DFT results

Task: estimate the MS1 result for the (10$\bar{1}$0) surface of Zn$_4$La$_3$Mg in R$\bar{3}$m (film thickness 7.3 Å).
Answer: work function φ 3.0 eV

Q: What does HLE16 give for the Cd$_\text{Ga}$ defect (site 2 of 4) in Al$_4$Ga$_4$AsSb$_7$ in Cm (8.33% Cd-doped)?
A: The theoretical largest eigenvalue gap in the neighborhood of the Fermi level is 0.458 eV and the theoretical HOMO-LUMO gap is 0.000 eV.